Computed values

Task: estimate the revPBE result for C15 CaIr2.
Answer: density of states within about 0.4 eV of the Fermi level 0.885 states/eV per atom